[r2SCAN+rVV10] a-SiO₂ with a low mass density, one HCl molecule, most favorable site in one cell, center to nearest glass atom 3.27 Å before insertion, shortest contact after insertion 2.00 Å for H–O, no thermal motion (remark: the glass is a bond-switching model): harmonic vibrational frequency of the guest's highest mode with the glass atoms frozen = 2780 1/cm, harmonic wavenumber ν̃ of the 2nd highest guest mode in a rigid glass matrix = 420 1/cm, 3rd highest harmonic frequency of the guest (host atoms fixed) = 310 1/cm, 4th highest harmonic eigenfrequency of the guest with the glass immobilised = 80 1/cm, 5th highest harmonic eigenfrequency of the guest with the glass immobilised = 50 1/cm, 6th highest harmonic eigenfrequency of the guest with the glass immobilised = 30 1/cm
[r2SCAN+rVV10] polar orthorhombic (Pca21) HfO2 with Al on 12.5% of the cation sites and compensating vacancies on 3.12% of the O sites, with the dopants filling adjacent cation planes in turn, normal to the polar phase's b axis, stress-free, Hf28Al4O62 cell: effective coordination number (ECN) of Al = 4.9, average bond length lav of Al = 1.866 Å, effective coordination number (ECN) of Hf = 6.6, average bond length lav of Hf = 2.121 Å, effective coordination number (ECN) of O = 3.2, average bond length lav of O = 2.079 Å
[LAK on r2SCAN geometries] a-InGaZnO₄ at a low density of 5.24 g/cm³, O atom (bonded to 1 In, 1 Ga and 1 Zn; 3.18 Å from the defect) at interstitial H (charge -1; as a hydroxyl; nearest metals Zn at 2.4 Å, In at 2.6 Å, In at 3.0 Å, Ga at 3.2 Å and Ga at 3.2 Å) (remark: such values missed their lab check; a learned potential made the glass; metals trap two of the electrons, and in HSE06 such forms are almost never as stable as charge +1; includes a lasting rearrangement of the glass): C_Q (e²qQ/h) of ¹⁷O = 4.83 MHz
[transition-state theory on rev-vdW-DF2//r2SCAN+rVV10] clean Pt(111) surface, reaction Hf(NMe2)4 → C8H23HfN4* + H* (by C-H scission; Hf(NMe2)4 = tetrakis(dimethylamido)hafnium) at a full inhibitor layer of butanethiol (bound by BuSH → C4H9S* + ½ H2; 5.4 per nm²), surface cell area 1.67 nm², p = 10 Pa (remark: not checked against measurements; a higher saddle may lie on the way; a product has no bond to the surface, and might desorb; a surface atom is drawn up, over an unknown barrier; an unconfirmed saddle; assumes that the H is carried off; with estimated vibrations): log10 of the net rate per site in s⁻¹ at 150 °C, ignoring competing reactions = -30.8, log10 of the net rate per site in s⁻¹ at 250 °C, ignoring competing reactions = -26.1, log10 of the net rate per site in s⁻¹ at 350 °C, ignoring competing reactions = -22.9
[ωB97M-V//ωB97X-D3(BJ) (ωB97X-V for some structures)] gas-phase conversion of MoOF₄ to MoO(N(CH₃)₂)F₃ by SiH₃N(CH₃)₂ with SiH₃F as the byproduct (remark: not checked against measurements): H(TS) − H(separated reactants) at 298 K on the singlet (S = 0) surface = -26.5 kJ mol⁻¹
[r2SCAN+rVV10] Si(100)-(2×1):Cl with one Cl per dimer atom, etch step (*Si)2(*SiCl)SiCl → the surface without it + SiCl2(g) (SiCl2 leaving, with its neighbour's Cl; biaxially strained by -2%), in-plane cell area of 1.14 nm² (remark: its k-points omit Γ, so the gap may be too wide): energy of the highest occupied state of the initial slab, referenced to vacuum = -6.03 eV, E_LUMO − E_vac of the slab before reaction = -4.59 eV
[DD-r2SCAN] monoclinic hafnium oxide, W incorporated on the Hf sublattice, total magnetization (μB): 2 for q = -2, 1 for q = -3, metastable minimum for q = -2 (remark: one charge is never the lowest (negative U); the same atoms are lower as another defect; such values missed their lab check): vertical photoionisation energy for electron release from charge state -3 = 2.14 eV
[r2SCAN+rVV10//rev-vdW-DF2] reaction Al(EtCp)Cl2* → Al(EtCp)Cl* + Cl* on Al/Ni-terminated NiAl(110) (remark: the same calculation in rev-vdW-DF2 missed its lab check): Ea from the adsorbed reactant = 0.21 eV, ETS − E(gas-phase reactant) = -1.55 eV
[r2SCAN + Landauer transport] (111) fcc Rh/(0001) C40 VSi₂ heterojunction, stacking listed from the bottom, 3:1 coincidence supercell, up to 1.4% strain, close-packed rows aligned (remark: this method missed its lab check on sharp joins of pure metals; an idealized interface): RA product = 2.07 fΩ m², average electron reflection coefficient, incident from the bottom Rh = 87.8 %, mean interface reflection probability for electrons from the upper VSi₂ = 26.8 %, Landauer conductance per unit area = 0.2762 ×10¹⁵ S/m²
[harmonic transition-state theory on optB88-vdW//rev-vdW-DF2] the reaction Co(tmeda)Cl2* + AlCl2* → Co(tmeda)Cl* + AlCl3* on Al/Co-terminated CoAl(110), tmeda: tetramethylethylenediamine (remark: the same calculation in rev-vdW-DF2 missed its lab check on barriers; a lower minimum than the products' lies just after the saddle; only an estimate, as no saddle converged): common logarithm of the rate constant of the back reaction in s⁻¹ per site, at 300 °C and unit coverages = 7.9
[r2SCAN+rVV10 on rescaled rev-vdW-DF2 geometries] P in-diffusion at Al-terminated Al₃Ta(110), 1.4 P atoms/nm², from its most stable site on the surface to that 2.15 to 5 Å deep (remark: not checked against measurements; the saddle leads to a state with a displaced host atom): Ea (overall, without ZPE) = 5.18 eV
[harmonic transition-state theory on optB88-vdW//rev-vdW-DF2] surface reaction Al(CH₃)₂(ads) + MoCl₄(ads) → Al(CH₃)₂Cl(ads) + MoCl₃(ads) on Mo(110) (remark: the same calculation in rev-vdW-DF2 missed its lab check on barriers; close to its periodic image, so may depend on the cell's size; only an estimate, as no saddle converged): 200 °C forward rate constant per site at unit coverages, log10(k/s⁻¹) = 5.4, 300 °C forward rate constant per site at unit coverages, log10(k/s⁻¹) = 6.7, 400 °C forward rate constant per site at unit coverages, log10(k/s⁻¹) = 7.5, common logarithm of the rate constant of the back reaction in s⁻¹ per site, at 300 °C and unit coverages = 13.1
[HSE06 on r2SCAN geometries] a-In-Zn-O (cation ratio In:Zn = 2:1), O atom (bonded to 4 In; 3.58 Å from the defect) at an O vacancy holding one H (charge +1; as H on metal; the missing O was bonded to 3 In; nearest metals In at 2.0 Å, In at 2.1 Å, In at 2.8 Å, In at 3.3 Å and In at 3.7 Å) (remark: such values missed their lab check; a learned potential made the glass): C_Q (e²qQ/h) of ¹⁷O = -2.61 MHz
[PBE0-D3(BJ)/SMD//B3LYP-D4] acetic acid-assisted cleavage of the Si-Si bond in the Si model cluster SiH₂(SiH₃)-SiH₃ by HF in water, 3 extra explicit H2O, [preassociated etchant] = 1 M, associative mechanism (remark: this method missed its lab check): Gibbs energy of activation at 25 °C taken as the largest increase from the reactants or any preceding minimum = 108.6 kJ mol⁻¹, log10(k_Eyring/s⁻¹) per bond at 25 °C with 1 mol/L pre-associated etchant = -6.2
[r2SCAN on HSE06 geometries] β-Si3N4 (P63/m), C on Si's site, charge -1, spin 1/2, about C1 symmetry, nucleus: Si with 4 N at 1.72 to 1.75 Å, 2.72 Å from the atom with the most spin (remark: this charge is never the stable one; the isotropic part lacks core polarization): isotropic ²⁹Si hyperfine parameter A_iso = -49.6 MHz, silicon-29 dipolar hyperfine coupling constant (A∥ − A_iso)/2 = -2.38 MHz
[ωB97M-V//ωB97X-D3(BJ)] gas-phase dissociative ionization e⁻ + P(NMe2)2 → P(NMe2)⁺ + NMe2 + 2 e⁻ (remark: not checked against measurements): thermochemical threshold at 0 K = 9.60 eV